Calculations on nickel palladium zinc arsenide (NiPdZn2As2) (P-4m2) (-0.75% uniaxial strain along [100]) with DFT-r2SCAN yield a lattice constant c of 6.041 Å, a density of 7.683 g/cm³, a mean distance to the nearest neighbour of 2.447 Å, a shortest distance from Ni to its first shell of neighbours of 2.408 Å and a longest distance from Ni to its first shell of neighbours of 2.444 Å. With DFT-HSE06, we obtain for stannite Cu2CdSiTe4 (-3% uniaxial strain along [100]) a lattice constant c of 12.04 Å, a density of 5.757 g/cm³, a mean distance to the nearest neighbour of 2.586 Å, a shortest distance from Cu to its first shell of neighbours of 2.589 Å, a longest distance from Cu to its first shell of neighbours of 2.592 Å and a mean transverse strain of 1.146 %. When unstrained Cu2CdSiTe4 (stannite, I-42m) is measured, the density is 5.86 g/cm³ (300 K, X-ray). When unstrained Cu2CdSiTe4 (tetragonal, I-42m) is measured, a = 6.12, c = 11.79 Å. With DFT-r2SCAN, we obtain for the Ti-Pd compound TiPd2 (I4/mmm) (+3% uniaxial strain along [100]) a lattice constant c of 8.701 Å, a density of 9.514 g/cm³, a mean distance to the nearest neighbour of 2.666 Å, a shortest distance from Pd to its first shell of neighbours of 2.666 Å, a longest distance from Pd to its first shell of neighbours of 3.344 Å and a mean transverse strain of -1.642 %. Experimentally, unstrained TiPd2 (MoSi2 type, I4/mmm) has a = 3.24, c = 8.48 Å. Calculations on Cr1 F6 Ge1 In1 (P3) with rVV10 (remark: doubtful) yield a lattice constant c of 5.231 Å and a mean distance from the Ge site to its 3 nearest neighbours of 2.035 Å. With DFT-r2SCAN, we obtain for germanium dioxide (Ima2) (+1% uniaxial strain along [100]) a lattice constant c of 5.076 Å, a density of 3.027 g/cm³ and a mean transverse strain of -0.705 %. As measured, unstrained GeO2 (amorphous) has a density of 3.64 g/cm³. With DFT-PBEsol, we obtain for Be3 Se1 Te4 Zn2 (R3m) (-1.5% uniaxial strain along [11-20]) a lattice constant c of 49.54 Å, a density of 5.386 g/cm³, a mean distance to the nearest neighbour of 2.400 Å, a shortest distance from Zn to its first shell of neighbours of 2.453 Å, a longest distance from Zn to its first shell of neighbours of 2.620 Å and a mean transverse strain of 0.361 %. With DFT-r2SCAN, we obtain for rhombohedral silver fulminate (AgNCO) a lattice constant c of 5.673 Å, a density of 3.762 g/cm³ and a mean distance to the nearest neighbour of 1.430 Å. When AgNCO (R-3) is measured, a = 15.427, c = 5.726 Å (trigonal, single crystal, X-ray diffraction) and the density is 3.796 g/cm³ (trigonal, single crystal, X-ray density, X-ray diffraction). With DFT-r2SCAN, we obtain for lead hafnium zirconium oxide (Pb2HfZrO6) (R3) (remark: doubtful: two programs disagree under PBEsol) a lattice constant c of 19.81 Å. With DFT-HSE06, we obtain for Ag2 Ba2 F2 Se1 Te1 (P4mm) (+1.5% biaxial strain in the (100) plane) a lattice constant c of 9.817 Å, a density of 6.244 g/cm³, a mean distance to the nearest neighbour of 2.744 Å, a shortest distance from Ba to its first shell of neighbours of 2.643 Å, a longest distance from Ba to its first shell of neighbours of 2.715 Å and a strain normal to the (100) plane of -0.979 %. Calculations on Cd3 Hg3 Se5 Te1 (P3m1) (-1.5% biaxial strain in the (10-10) plane) with DFT-r2SCAN yield a lattice constant c of 21.23 Å, a density of 6.792 g/cm³, a mean distance to the nearest neighbour of 2.665 Å, a shortest distance from Se to its first shell of neighbours of 2.638 Å, a longest distance from Se to its first shell of neighbours of 2.678 Å and a strain normal to the (10-10) plane of 1.726 %. With DFT-PBEsol, we obtain for lanthanum yttrium rhodium germanide (LaYRhGe) (Amm2) (remark: doubtful) a lattice constant c of 9.873 Å and a mean distance to the nearest neighbour of 2.678 Å. With DFT-r2SCAN, we obtain for the Ti-Pt-Ni-Zn compound TiPtNiZn (I-4m2) (-0.75% uniaxial strain along [100]) a lattice constant c of 7.304 Å, a density of 11.28 g/cm³, a mean distance to the nearest neighbour of 2.640 Å, a shortest distance from Pt to its first shell of neighbours of 2.647 Å, a longest distance from Pt to its first shell of neighbours of 2.720 Å and a mean transverse strain of 0.325 %. Calculations on Ga9NAs8 (P31m) (+1.6% biaxial strain in the (10-10) plane) with DFT-r2SCAN yield a lattice constant c of 9.743 Å, a density of 5.272 g/cm³, a mean distance to the nearest neighbour of 2.318 Å, a shortest distance from N to its first shell of neighbours of 2.060 Å, a longest distance from N to its first shell of neighbours of 2.080 Å and a strain normal to the (10-10) plane of -0.823 %. With DFT-r2SCAN, we obtain for At1 H4 N1 (Imm2) (remark: doubtful: two programs disagree under PBEsol) a lattice constant c of 5.169 Å. With r²SCAN+rVV10, we obtain for Ge2 O3 (R-3) (remark: doubtful: two programs disagree under rVV10) a lattice constant c of 19.57 Å. Calculations on Zn2OS (I-42d) (-1.2% biaxial strain in the (100) plane) with DFT-r2SCAN yield a lattice constant c of 9.803 Å, a density of 4.900 g/cm³, a mean distance to the nearest neighbour of 2.075 Å, a shortest distance from S to its first shell of neighbours of 2.309 Å, a longest distance from S to its first shell of neighbours of 2.313 Å and a strain normal to the (100) plane of 1.645 %.